{"compound": "La2GaGe2", "space_group": "C2/m", "method": "r2SCAN", "elastic stiffness constant C46 [GPa]": 6.0}